4H-silicon carbide (#186), boron-for-carbon substitution complexed with a fluorine-for-carbon substitution (B_C–F_C), 4H polytype, charge +1, spin 1/2, on the quasi-cubic site of C and the quasi-cubic site of C, about C1 symmetry, nucleus: Si with 3 C at 1.84 to 1.86 Å, with the most spin by HSE (remark: this charge is never the stable one) → Voronoi atomic spin population ρ 0.328 electrons, s-orbital spin population in the atom's PAW sphere 0.021 electrons, net p-electron spin within the atom's projector augmented-wave sphere 0.133 electrons, atomic d spin population ρd (PAW sphere) 0.003 electrons
silicon (Si), manganese interstitial (Mnᵢ), charge 0, spin 3/2, about C3v symmetry, nucleus: Si with 4 Si at 2.35 to 2.36 Å, 4.5 Å from the atom with the most spin, mean of 6 alike by DD-PBE0 on HSE06 geometries → Voronoi atomic spin population ρ -0.001 electrons
α-quartz SiO2 (P3221), Al on Si's site next to interstitial H, charge +1, spin 1/2, about C1 symmetry, nucleus: Si with 4 O at 1.60 to 1.61 Å, 3.66 Å from the atom with the most spin by DD-PBE0 on HSE06 geometries (remark: HSE06, which gave the structure, may spread the hole too far) → Voronoi atomic spin population ρ -0.001 electrons
baddeleyite-type hafnium oxide, carbon-for-oxygen substitution complexed with a silicon-for-hafnium substitution (C_O–Si_Hf), charge +1, spin 1/2, on the O site with 4 Hf at a mean 2.20 Å, about C1 symmetry, nucleus: Hf with 7 O at 2.02 to 2.30 Å, 3.19 Å from the atom with the most spin by DD-PBE0 on HSE06 geometries (remark: this charge is never the stable one) → Voronoi atomic spin population ρ 0.006 electrons
beta-Si3N4 (P63/m), Si on N's site next to interstitial H, charge +1, spin 1/2, on the N site with 3 Si at a mean 1.74 Å, about Cs symmetry, nucleus: Si with 4 N at 1.70 to 1.83 Å, 4.62 Å from the atom with the most spin by HSE (remark: this charge is never the stable one) → Voronoi atomic spin population ρ 0.008 electrons, s-orbital spin population in the atom's PAW sphere 0.002 electrons, net p-electron spin within the atom's projector augmented-wave sphere 0.004 electrons, atomic d spin population ρd (PAW sphere) 0.001 electrons
rutile tin dioxide, iron-for-tin substitution (Fe_Sn), charge +1, spin 3/2, about D2h symmetry, nucleus: Sn with 6 O at 2.06 to 2.08 Å, 5.74 Å from the atom with the most spin, mean of 8 alike by PBEsol on HSE06 geometries (remark: the ground state is unsure) → Voronoi atomic spin population ρ 0.000 electrons